formula & space group & case & functional & result \\
\hline
InSc₄YN₆ & C2, No. 5 & - & SevenNet-l3i5 (machine-learned potential) & Hill-averaged shear modulus GH 108.7 GPa; VRH Young's modulus 271.3 GPa \\
VNbN₂ & P6̄, No. 174 & under biaxial strain of -3% in the (0001) plane & r2SCAN & calculated band gap Eg 0.00 eV \\